Formula & Symmetry & Theory & E$_{vac}$ − E$_{VBM}$ [eV] \\
\hline
Rb$_2$Pd$_3$S$_4$(001) surface & Fddd & r²SCAN & 3.76 \\
scandium(III) selenite(10$\bar{1}$1) surface & P6$_3$/m & r²SCAN & 7.06 \\